Simulation summary

We ran MACE-MPA-0 (machine-learned potential) on hexagonal Zr4AlC2Sb in P-6m2, #187 and found that its Hill shear modulus is 77.79 GPa, its isotropic Young's modulus in the Voigt–Reuss–Hill (VRH) scheme is 198.8 GPa, its C11 is 242.6 GPa, its C12 is 100.8 GPa, its C13 is 101.7 GPa and its C33 is 249.7 GPa.